First-principles data

ordered In$_{0.8}$Al$_{0.2}$P (Imm2), (100) plane strained biaxially by -0.8%
functional: rVV10
directional harmonic mean hole mass ⟨1/m$_{h}$*⟩⁻¹: 0.156 m_e

GaB$_{2}$As$_{3}$ (Imm2), (001) plane strained biaxially by +1%
functional: DFT (PBE)
directional harmonic mean hole mass ⟨1/m$_{h}$*⟩⁻¹: 0.197 m_e
total energy per atom referenced to zero strain: 2.125 meV per atom
⟨σ$_{∥}$⟩ (tension positive): 2.002 GPa